Simulation summary

BiSbY<sub>2</sub> [P4/mmm, No. 123] was studied in PBE, where its Debye temperature from elastic wave velocities equals 234.2 K. Cu<sub>2</sub>SrZn<sub>3</sub> [P6/mmm, No. 191] was studied in PET-OMAD-S (machine-learned potential), where its Debye temperature from elastic wave velocities equals 295.2 K. Within SevenNet-0 (machine-learned potential), AlLa<sub>2</sub>LuO<sub>6</sub> [C2/m, No. 12] is found to have a Debye temperature from elastic wave velocities of 387.7 K. Within PBEsol, Al<sub>2</sub>AsP [P-4m2, No. 115] is found to have a Debye temperature from elastic wave velocities of 441.9 K.